Computed values

With HSE06 on r2SCAN geometries, we obtain for an In atom (neighbours O at 2.08, 2.11, 2.11, 2.16, 2.23 and 2.35 Å; nearest metal In at 3.20 Å; 3.78 Å from the defect) at an O vacancy holding one H (charge 0; as H on metal; the missing O was bonded to 1 In and 2 Ga; nearest metals Ga at 1.8 Å, Ga at 2.2 Å, In at 2.4 Å, In at 3.2 Å and In at 3.7 Å) in amorphous InGaZnO4 quenched at 3 K/ps (remark: not checked against measurements; a learned potential made the glass; it may ionize in a larger cell; this method's Ga and In couplings were 30 to 70% too small in two measured radicals; the isotropic part lacks core polarization; this form is never the stable one in HSE06) an isotropic ¹¹⁵In HFCC of 71.5 MHz, a ¹¹⁵In A-tensor principal value (smallest by absolute value) of 70.3 MHz, an A_mid(¹¹⁵In) (hyperfine principal value of intermediate magnitude) of 70.4 MHz and a ¹¹⁵In hyperfine coupling tensor principal component (largest in magnitude) of 73.6 MHz.
With LAK on r2SCAN geometries, we obtain for an In atom (neighbours O at 2.12, 2.15, 2.17, 2.21 and 2.38 Å; H at 2.08 Å; nearest metal Ga at 2.92 Å; 2.08 Å from the defect) at an O vacancy with one H 3.3 Å away (charge 0; as H on metal; the missing O was bonded to 2 In, 1 Ga and 1 Zn; the metals nearest to the vacant site are In at 1.9 Å, In at 2.0 Å, In at 2.6 Å, In at 2.8 Å and Ga at 3.4 Å) in amorphous InGaZnO_x (In/Ga/Zn molar ratio 2/3/1) (remark: not checked against measurements; a learned potential made the glass; the isotropic part lacks core polarization; this form is never the stable one in HSE06) an isotropic ¹¹⁵In HFCC of 27.5 MHz, a ¹¹⁵In A-tensor principal value (smallest by absolute value) of 26.7 MHz, an A_mid(¹¹⁵In) (hyperfine principal value of intermediate magnitude) of 26.9 MHz and a ¹¹⁵In hyperfine coupling tensor principal component (largest in magnitude) of 28.9 MHz.
With HSE06 on r2SCAN geometries, we obtain for an In atom (neighbours O at 2.04, 2.09, 2.13, 2.14 and 2.18 Å; nearest metal Ga at 2.94 Å; 4.82 Å from the defect) at an O vacancy holding one H (charge 0; as H on metal; the missing O was bonded to 2 In and 1 Ga; nearest metals Ga at 2.0 Å, In at 2.0 Å, In at 2.1 Å, In at 3.7 Å and Ga at 3.7 Å) in amorphous In-Ga oxide (In:Ga = 1:1) (remark: not checked against measurements; a learned potential made the glass; it may ionize in a larger cell; this method's Ga and In couplings were 30 to 70% too small in two measured radicals; the isotropic part lacks core polarization; this form is never the stable one in HSE06) an isotropic ¹¹⁵In HFCC of 95.0 MHz, a ¹¹⁵In A-tensor principal value (smallest by absolute value) of 94.0 MHz, an A_mid(¹¹⁵In) (hyperfine principal value of intermediate magnitude) of 94.0 MHz and a ¹¹⁵In hyperfine coupling tensor principal component (largest in magnitude) of 98.0 MHz.
Calculations on an In atom (neighbours O at 2.10, 2.15, 2.15, 2.18, 2.20 and 2.27 Å; nearest metal In at 3.17 Å; 4.59 Å from the defect) at an O vacancy holding one H (charge 0; as H on metal; the missing O was bonded to 1 In, 2 Ga and 1 Zn; nearest metals Ga at 1.8 Å, In at 1.9 Å, Zn at 2.6 Å, Ga at 2.6 Å and In at 3.6 Å) in amorphous InGaZnO_x (In/Ga/Zn molar ratio 1/2/1) with r2SCAN meta-GGA (remark: not checked against measurements; a learned potential made the glass; this method's Ga and In couplings were 30 to 70% too small in two measured radicals; the isotropic part lacks core polarization; this form is never the stable one in HSE06) yield an isotropic ¹¹⁵In HFCC of 91.9 MHz, a ¹¹⁵In A-tensor principal value (smallest by absolute value) of 88.6 MHz, an A_mid(¹¹⁵In) (hyperfine principal value of intermediate magnitude) of 89.2 MHz and a ¹¹⁵In hyperfine coupling tensor principal component (largest in magnitude) of 98.0 MHz.